Computed values

amorphous SiO2 with a methylated surface, used as a model of SiOCH, having 2.8 Si-CH3 and 1.4 OH per square nanometer, Co(CO)3(NO) adsorbed, 1.45 nm² cell, gas at 10 Pa by transition-state theory on ωB97M-V//r2SCAN+rVV10 (remark: not checked against measurements; its electronic state is in doubt; one patch of a glass that a learned potential made; the slab may have a lower form) -> log10 of the equilibrium fractional coverage of the molecular (non-dissociated) precursor state at 250 °C, ignoring its reactions -8.5
the reaction Ir(CH3)(CO)3* + H* → Ir(CO)3* + CH4* on Al/Ir-terminated IrAl(110) by harmonic transition-state theory on optB88-vdW//rev-vdW-DF2 (remark: the same calculation in rev-vdW-DF2 missed its lab check on barriers) -> base-10 logarithm of the per-site forward rate constant in s⁻¹ at 200 °C and unit coverages 2.2, base-10 logarithm of the per-site forward rate constant in s⁻¹ at 300 °C and unit coverages 4.1, base-10 logarithm of the per-site forward rate constant in s⁻¹ at 400 °C and unit coverages 5.4, lg(k_rev/s⁻¹) at 300 °C, site-normalised, unit coverages 0.8
gas-phase dissociative electron attachment e⁻ + HfCl4(NCMe) → HfCl4⁻ + MeCN, NCMe: acetonitrile by ωB97M-V//ωB97X-D3(BJ) (remark: not checked against measurements) -> 0 K thermochemical limit for the reaction -0.44 eV
single K atom on free-standing monolayer 1H-MoS2 with a V_MoS3 vacancy complex (one Mo and three neighbouring S, cut from the upper face), where it lands from above by r2SCAN+rVV10 -> Bader charge on the K atom 0.89 e, atomic moment of potassium by Hirshfeld analysis 0.01 μB, total spin moment of the cell 1 μB, shortest K–S distance d_min 3.32 Å, shortest K–Mo distance d_min 3.64 Å
gas-phase reaction cyclo[CH(SiI3)CHCHCHCH] → cyclo[C(SiI2)CHCHCHCH] + HI by RPBE//PBE0-D3(BJ) (remark: the same calculation in ωB97M-V missed its lab check on main-group barriers) -> ΔH‡_298 (single step) 220.1 kJ mol⁻¹
4H-SiC, iron atom occupying a silicon lattice site (Fe_Si), 4H polytype, charge +2, spin 1, on the hexagonal site of Si, about C3v symmetry, nucleus: C with 1 Fe at 1.91 Å and 3 Si at 1.92 to 1.93 Å, 1.91 Å from the atom with the most spin, mean of 3 alike by PBEsol on HSE06 geometries (remark: may be spin-contaminated) -> A_iso(¹³C) -6.62 MHz, axial component b of the carbon-13 hyperfine tensor (A∥ = a + 2b) -1.94 MHz, N↑ − N↓ in the atom's Voronoi cell -0.010 electrons
TiAl in P4/mmm, C migration by the interstitial mechanism, in the fastest direction, within the (001) plane, under 1 bar each of CH4 and H2, as if the solution stayed dilute and no compound formed by RPBE + harmonic transition-state theory on rescaled r2SCAN geometries and vibrations (remark: not checked against measurements; run without spin, though r2SCAN would give the crystal moments; reaching this path from the most stable site may cost more; beyond the dilute limit, so only a formal value) -> log₁₀ of the permeability Φ (atoms m⁻¹ s⁻¹) at 100 °C -9.3, log₁₀ of the permeability Φ (atoms m⁻¹ s⁻¹) at 400 °C 7.3, log₁₀ of the permeability Φ (atoms m⁻¹ s⁻¹) at 800 °C 15.4
AlOF in amorphous form, reaction Al* + F* + C2H6(g) → Al(C2H5)* + HF(g) at a top Al atom (originally bonded to 4 F and 2 O), in a rebuilt form of the surface, 1.39 nm² cell by RPBE//r2SCAN+rVV10 (remark: not checked against measurements; one site of one small amorphous model) -> ΔE of ligand uptake 2.51 eV
amorphous In-Ga-Zn oxide (In:Ga:Zn = 5:1:6), Zn atom (bonded to 4 O at 1.93 to 2.02 Å), defect-free, quenched sample 1 by LAK on r2SCAN geometries (remark: such values missed their lab check; a learned potential made the glass; the sign means little, as η is near 1) -> C_Q (e²qQ/h) of ⁶⁷Zn -14.6 MHz
clean (110) surface of tantalum, etch step CCl4(g) → CCl (on 4 Ta) + 3 Cl (each on 3 Ta) (CCl4 breaking its C-Cl bond), 1.23 nm² cell by r2SCAN+rVV10 (remark: not checked against measurements; no saddle was found) -> Ea from the initial state of the path 0.00 eV
amorphous form of Ga2O3, Ga atom (bonded to 6 O at 1.91 to 2.30 Å), defect-free, quenched sample 3 by HSE06 on r2SCAN geometries (remark: such values missed their lab check; a learned potential made the glass) -> ⁷¹Ga C_Q 21.1 MHz
the reaction CHCH2CH2C* → CCH2CH2C* + H* on Ir(211) by rev-vdW-DF2 (remark: this method missed its lab check) -> intrinsic activation energy of the surface step, from the adsorbed reactant 0.33 eV
amorphous HfO2 with no terminating surface groups, reaction [C6H5N]H* + MoCl5 → [C6H5N]MoCl4* + HCl at a full inhibitor layer of aniline (bound by aniline → C6H6N* + H*; 1.7 per nm²), less one molecule per cell,, 1.19 nm² cell, gas at 10 Pa by transition-state theory on r2SCAN+rVV10 (remark: not checked against measurements; an upper limit; one patch of a glass that a learned potential made; the reference layer relaxed to a lower form; with estimated vibrations) -> base-10 logarithm of the reactive sticking coefficient, 400 °C 0.0
gaseous TiCl3(OPh), name: trichloro(phenoxo)titanium by ωB97X-D3(BJ) -> Ti–Cl interatomic distance (central atom to ligand) 2.180 Å, Ti–O interatomic distance 1.729 Å, bond angle ∠(Cl–Ti–Cl) 110 °, minimum bond angle θ(Cl–Ti–O) 108 °, largest angle subtended at Ti by Cl and O 109 °
diamond cubic Si, arsenic-carbon pair (As_Si–C_i), charge +1, atom: C with 3 Si at 1.74 to 1.82 Å, part of the defect by HSE06 ΔSCF on r2SCAN geometries (remark: such values missed their lab check; one k-point can split like atoms by about 0.3 eV) -> C 1s binding energy minus that of carbon substituting for silicon in charge state 0 -2.15 eV
the reaction CoCp2(g) + AlI3(g) + 5 H2(g) → CoAl(s) + 2 CH3CHCH2(g) + 2 C2H4(g) + 3/2 I2(g) by rev-vdW-DF2 (remark: this method missed its lab check, putting depositions too far uphill) -> electronic contribution to the reaction energy -0.49 eV, free energy change of the reaction at 200 °C, 1 bar of each gas 0.69 eV, free energy change of the reaction at 300 °C, 1 bar of each gas 0.77 eV, free energy change of the reaction at 400 °C, 1 bar of each gas 0.87 eV
underdense amorphous InGaZnO4 of density 5.24 g/cm³, Ga atom (bonded to 4 O at 1.84 to 1.92 Å), defect-free, quenched sample 6 by HSE06 on r2SCAN geometries (remark: such values missed their lab check; a learned potential made the glass) -> ⁷¹Ga C_Q 16.1 MHz
single He atom on freestanding pristine 1L h-BN, at the transition state for passing through by r2SCAN+rVV10 -> E_def(sheet) 1.62 eV, M_tot (spin) 0.00 μB
an extra N atom in amorphous Ti37Al27C36, mean over cells by r2SCAN on a learned potential's geometries (remark: a learned potential made the glass) -> mean hop length along the easiest endless path 1.5 Å
gas-phase reaction [In(NEtMe)3]2 → 2 In(NEtMe)3 by a collision-limit estimate on r2SCAN-D4//PBE0-D3(BJ) (remark: not checked against measurements) -> common logarithm of an upper bound on the high-pressure-limit rate constant in s⁻¹ at 200 °C 2.3, common logarithm of an upper bound on the high-pressure-limit rate constant in s⁻¹ at 300 °C 5.7, common logarithm of an upper bound on the high-pressure-limit rate constant in s⁻¹ at 400 °C 8.1
clean ruthenium (0001) surface, inhibitor layer of 2,2,6,6-tetramethyl-3,5-heptanedione (enol) (bound by Hthd → C11H19O2* + ½ H2), 1.57 nm² cell by RPBE//r2SCAN+rVV10 (remark: r2SCAN+rVV10 missed its lab check on layers' densities and losses) -> areal density at saturation (limit: no sites left, or further molecules bound more than 2.0 eV less strongly than the first) 1.3 molecules per nm²
gas-phase dissociative electron attachment e⁻ + SiH(vinyl) → Si(vinyl) + H⁻ by B2GP-PLYP-D3(BJ)//ωB97X-D3(BJ) (remark: not checked against measurements) -> 0 K thermochemical limit for the reaction 2.66 eV
gallium zinc oxide (amorphous, 1 Ga per 1 Zn), O atom (bonded to 2 Ga and 1 Zn; 3.81 Å from the defect) at interstitial H (charge -1; as H on metal; nearest metals Zn at 1.6 Å, Zn at 1.9 Å, Ga at 2.2 Å, Ga at 3.0 Å and Ga at 3.1 Å) by r²SCAN (remark: not checked against measurements; a learned potential made the glass; usually not the lowest form at this charge; without the cell's charged background, about 0.2 eV higher per unit of positive charge; with the core hole its sign may differ) -> initial-state O 1s binding energy relative to the average for oxygen in the defect-free film 0.05 eV, initial-state ΔBE(O 1s) vs. the same atom without the defect -0.05 eV
Si0.5Ge0.5(100), with OH on each dimer's Si and H on its Ge, on alternate sides of the row, etch step (*Ge)(*GeH)(*Si)Si(OH) + H2O(g) → (*Ge)(*Si)Si(OH)2 + *GeH2 (H2O breaking the Si-Ge dimer bond), at the Si that starts bonded to O at 1.66, Si at 2.36, Ge at 2.40 and Ge at 2.46 Å, whose 2.46 Å bond breaks, 1.22 nm² cell by transition-state theory on RPBE//r2SCAN+rVV10 (remark: r2SCAN+rVV10 missed its lab check on barriers; one random arrangement of the alloy) -> log₁₀ of the barrier-crossing rate (s⁻¹ per free site) from the gas phase at 25 °C and 1 Torr -19.6, log₁₀ of the barrier-crossing rate (s⁻¹ per free site) from the gas phase at 250 °C and 1 Torr -10.1, log₁₀ of the barrier-crossing rate (s⁻¹ per free site) from the gas phase at 600 °C and 1 Torr -5.0, log base 10 of the per-second reaction rate constant of the adsorbed species at 25 °C -12.9, log base 10 of the per-second reaction rate constant of the adsorbed species at 250 °C -2.2
gaseous Ge(OH)(OtBu)⁺, doublet, cation of: (tert-butoxo)(hydroxo)germanium by ωB97X-D3(BJ) -> ZPVE 3.792 eV
In2O3 (Ia-3) with Sc on 3.12% of the In sites (9.5×10²⁰ cm⁻³), periodic array of neutral dopants, site beside 6 O, at the undoped r2SCAN lattice, site symmetry 2, no spin-orbit coupling by LAK on r2SCAN geometries (remark: the same calculation in HSE06 missed its lab check; another form is close in energy, and other methods may prefer it) -> theoretical doping-induced band gap change between the host-like band edges 0.090 eV
monoclinic (P21/c) ZrO2 with Al on 6.25% of the cation sites and Ta on 6.25% of the cation sites, clamped to the polar phase's (001) plane at -2% biaxial strain, in its own lowest orientation, one quasi-random Zr28Al2Ta2O64 cell by LDA (remark: not checked against measurements) -> min(apc, bpc, cpc) 4.877 Å, median of the three pseudocubic lattice parameters 5.103 Å, long-axis lattice parameter of the pseudocubic cell 5.297 Å
α-Al2O3 in R-3c, nitrogen-vacancy pair (N_O–Vac_Al), charge -1, spin 1/2, about C1 symmetry, nucleus: O with 3 Al at 1.76 to 1.83 Å, 2.76 Å from the atom with the most spin by r2SCAN on HSE06 geometries (remark: in a test radical the isotropic part was over 25% off the all-electron value) -> ¹⁷O hyperfine coupling (Axx + Ayy + Azz)/3 -4.24 MHz, A_dip(¹⁷O) (A∥ = A_iso + 2A_dip) -2.60 MHz
gas-phase dissociative ionization e⁻ + InMe2(NH3) → InMe(NH3)⁺ + CH3 + 2 e⁻ by PBE0-D3(BJ)//ωB97X-D3(BJ) (remark: not checked against measurements) -> 0 K thermochemical limit for the reaction 7.74 eV
gaseous SO2(OH), name: hydroxodioxosulfur by ωB97M-V//ωB97X-D3(BJ) (remark: not checked against measurements) -> vertical IP 10.87 eV, adiabatic ionisation potential (AIP) 9.54 eV, EA (vertical) 2.39 eV, EA_ad 3.29 eV, vertical detachment energy (VDE) of the anion 3.89 eV
Al-Y compound Al2Y in Fd-3m, 0.2 at.% excess Y by PBEsol + transition-state theory with r2SCAN vibrations (remark: the same calculation in r2SCAN missed its lab check on diffusion in compounds; a lower path may exist) -> diffusion activation energy Q of Al for net transport, not tracer diffusion, at 300 °C 1.90 eV, log10 D_Al (cm²/s) at 100 °C, net transport, not tracer -28.0, log10 D_Al (cm²/s) at 300 °C, net transport, not tracer -19.1, log10 D_Al (cm²/s) at 400 °C, net transport, not tracer -16.6
monoclinic HfO2(010) between TiN(001) electrodes, N atom (bonded to 6 Ti at 2.02 to 2.16 Å; 3.4 Å from the defect's centre; 2.1 Å into the electrode from the electrode's outer plane) at interstitial H (3.1 Å into the electrode from the electrode's outer plane) in a stack by r2SCAN ΔSCF (remark: atoms' shifts narrowly missed their lab check; one small model of the interface; the stack has a lower, rebuilt form) -> ΔEB(N 1s) relative to the same atom in the defect-free system -0.04 eV